Calculated properties

Compound	Space group	Theory	Calculated band gap E_g [eV]
Al3As4GaGe4O24	P-3	DD-r2SCANH with spin-orbit coupling	5.95
Bi2Se6Sr3	R-3m	HSE06 with spin-orbit coupling	0.60
Bi8Ge3O18	P1	HSE06	3.63
CdLi2O4Ti	I-42m	HSE06	4.53